Calculated properties

Crystal & System & Functional & Mean in-plane stiffness (2D Young's modulus) [N/m] \\
\hline
MgCl$_{2}$ & isolated sheet & DFT (LDA) & 40.81 \\
MoS2 & sheet & DFT (r2SCAN) & 131.6 \\
As & isolated sheet & DFT (PBEsol) & 35.07 \\
NbSe$_{2}$ & isolated sheet & CHGNet 0.3.0 (machine-learned potential) & 33.84 \\